DFT results

## S_As near the Al₂O₃/As-terminated In₀.₅Ga₀.₅As(001) interface, 4.0 Å deep in In₀.₅Ga₀.₅As, interface 1, top As-terminated In₀.₅Ga₀.₅As(001)/Al₂O₃ interface
HISS results
remark: one site in one model; one charge is only metastable; the same calculation in HSE06 missed its lab check
thermodynamic charge transition level ε(+1/0) referenced to the In₀.₅Ga₀.₅As valence band maximum: 1.09 eV
thermodynamic charge transition level ε(+1/-1) referenced to the In₀.₅Ga₀.₅As valence band maximum: 1.09 eV
thermodynamic charge transition level ε(0/-1) referenced to the In₀.₅Ga₀.₅As valence band maximum: 1.08 eV